Simulation summary

1. interstitial O in a stack of amorphous HfO2 between TaN(001) electrodes, 2.1 Å from the electrode's outer plane at interface 1, 8.0×10¹³ per cm²: r²SCAN (remark: one site in one model) Bader electrons gained by the electrode from the defect -0.62, closest-neighbor bond length of the O atom, to Hf 2.06 Å, Bader charge of the O atom -1.35 e
2. O_i in an amorphous-SiO$_{2}$ stack bounded by W(110) electrodes, with 1.8 more O atoms per nm², 1.2 Å from the outermost atomic plane of the electrode at interface 1, 8.8×10¹³ cm⁻²: HSE06 (remark: one site in one model) Bader electrons gained by the electrode from the defect -1.10, Bader charge of the O atom -1.19 e
3. Nb_Hf in a stack of (010)-oriented m-HfO$_{2}$ between (001)-oriented TiN electrodes, monoclinic HfO$_{2}$ region, 3.1 Å away from the last atomic plane of the electrode at interface 1, bonded to 7×O, 9.4×10¹³ cm⁻²: LAK (remark: one site in one model; includes another atom's leaving its site) Bader electrons gained by the electrode from the defect -0.05, Bader charge of the Nb atom 2.53 e
4. La on Zr's site in a stack of orthorhombic Hf0.5Zr0.5O2 between TiN(111) electrodes with 5.6 more O per nm², 5.2 Å from the electrode's outer plane at interface 1, in the orthorhombic Hf0.5Zr0.5O2, at a site bonded to 7 O, 6.3×10¹³ per cm²: LAK (remark: one site in one model) Bader electrons gained by the electrode from the defect -0.42, Bader charge of the La atom 2.11 e
5. Ti_Hf in a stack of (001)-oriented m-HfO$_{2}$ between (001)-oriented Ti$_{3}$AlC electrodes, 3.0 Å off the electrode's outermost plane at interface 1, site: 6 O, 7.5×10¹³ per cm²: LAK (remark: one site in one model) Bader electrons gained by the electrode from the defect -0.25, Bader charge of the Ti atom 1.99 e
6. substitutional Nb_Si in the a-SiO$_{2}$-based stack between Ru(0001) electrodes, O excess 1.1 nm⁻², 2.5 Å off the electrode's outermost plane at interface 1, site: 4 O, 10.5×10¹³ per cm²: r²SCAN (remark: one site in one model) Bader electrons gained by the electrode from the defect 0.38, closest-neighbor bond length of the Nb atom, to O 1.8 Å, Bader charge of the Nb atom 2.57 e
7. N substituting for O in a stack of monoclinic HfO$_{2}$(010) sandwiched between Mo(110) electrodes with 5.6 extra O atoms/nm², 1.7 angstrom from the electrode's outer atomic plane at interface no. 1, bonding partners 2 Hf and 1 Mo, 9.4×10¹³ per square centimetre: LAK (remark: one site in one model) Bader electrons gained by the electrode from the defect -0.31, Bader charge of the N atom -1.57 e
8. N_O in an amorphous-Al$_{2}$O$_{3}$ stack between TiN(001) electrodes carrying 5.2×10¹⁴ additional O per cm², 1.9 angstrom from the electrode's outer atomic plane at interface no. 1, bonding partners 2 Al and 1 Ti, 8.6×10¹³ per square centimetre: GGA-PBEsol (remark: one site in one model) Bader electrons gained by the electrode from the defect -0.23, Bader charge of the N atom -1.74 e
9. Cl_O in the W(110)/m-HfO$_{2}$(010)/W(110) stack, 1.9 angstrom from the electrode's outer atomic plane at interface no. 1, bonding partners 1 Hf and 2 W, 9.4×10¹³ per square centimetre: LAK (remark: one site in one model; includes another atom's leaving its site) Bader electrons gained by the electrode from the defect 0.31, Bader charge of the Cl atom -0.81 e
10. F doping on the O site in an amorphous Al$_{2}$O$_{3}$ capacitor stack with W(110) electrodes on both sides, 1.9 angstrom from the electrode's outer atomic plane at interface no. 1, bonding partners 1 Al and 3 W, 8.8×10¹³ per square centimetre: HSE06 (remark: one site in one model; unstable Bader basins) Bader electrons gained by the electrode from the defect 0.38, Bader charge of the F atom -0.88 e
11. C on O's site in a stack of monoclinic HfO2(010) between Pt(111) electrodes, 1.3 Å from the electrode's outer plane at interface 1, at a site bonded to 2 Hf + 1 Pt, 9.4×10¹³ per cm²: GGA-PBEsol (remark: one site in one model; the defect moves or rebonds away from this site) Bader electrons gained by the electrode from the defect 0.22, Bader charge of the C atom -0.67 e
12. interstitial C in a stack of monoclinic ZrO$_{2}$(010) between TiN(001) electrodes with 5.5 extra O per nm², 1.3 Å from the outermost atomic plane of the electrode at interface 1, 9.2×10¹³ cm⁻²: GGA-PBEsol (remark: one site in one model) Bader electrons gained by the electrode from the defect 1.50, Bader charge of the C atom 1.89 e
13. C on O's site in a stack of amorphous HfO2 and amorphous SiO2 between TiN(001) electrodes with 1.7 more O per nm², z = 2.1 Å from the electrode's outer plane, interface 1 (with amorphous HfO$_{2}$), 2 Hf + 1 Ti coordination, 8.6×10¹³ cm⁻²: LAK (remark: one site in one model) Bader electrons gained by the electrode from the defect -0.62, Bader charge of the C atom -1.71 e
14. O site occupied by H in a stack of amorphous Al$_{2}$O$_{3}$ between two Mo(110) contacts with an extra 6.2 O per nm², 1.0 angstrom from the electrode's outer atomic plane at interface no. 1, bonding partners 1 Al and 3 Mo, 8.9×10¹³ per square centimetre: HSE06 (remark: one site in one model) Bader electrons gained by the electrode from the defect 0.67, Bader charge of the H atom -0.48 e
15. interstitial H in a stack of orthorhombic Hf0.5Zr0.5O2 between W(001) electrodes with 6.0 more O per nm², 0.9 Å from the outermost atomic plane of the electrode at interface 2, 7.5×10¹³ cm⁻²: LAK (remark: one site in one model) Bader electrons gained by the electrode from the defect -0.39, Bader charge of the H atom -0.50 e
16. V_O defect in a stack of a-ZrO$_{2}$ sandwiched between Pt(111) electrodes, site in the amorphous ZrO$_{2}$ film with 3 Zr bonds, 3.9 Å from the electrode's outermost plane at interface 1, 9.9×10¹³ cm⁻²: r²SCAN (remark: one site in one model; includes another atom's leaving its site) Bader electrons gained by the electrode from the defect 0.79, shortest Zr-Zr distance across the vacancy 3.45 Å
17. V_O in a TaN(001)/a-Al$_{2}$O$_{3}$/TaN(001) stack, 1.9 angstrom from the electrode's outer atomic plane at interface no. 1, bonding partners 2 Al and 1 Ta, 8.0×10¹³ per square centimetre: GGA-PBEsol (remark: one site in one model) Bader electrons gained by the electrode from the defect 0.68
18. N doping on the O site in an amorphous Al$_{2}$O$_{3}$ capacitor stack with Pt(111) electrodes on both sides, 1.1 angstrom from the electrode's outer atomic plane at interface no. 1, bonding partners 2 Al and 1 Pt, 9.9×10¹³ per square centimetre: LAK (remark: one site in one model; the defect moves or rebonds away from this site; run without spin) Bader electrons gained by the electrode from the defect -0.03, Bader charge of the N atom -1.12 e
19. extra H atom at an interstitial site in a stack of monoclinic HfO$_{2}$(001) between TaC(001) electrodes, 1.9 Å from the outermost atomic plane of the electrode at interface 1, 7.5×10¹³ cm⁻²: LAK (remark: one site in one model) Bader electrons gained by the electrode from the defect -0.47, Bader charge of the H atom -0.61 e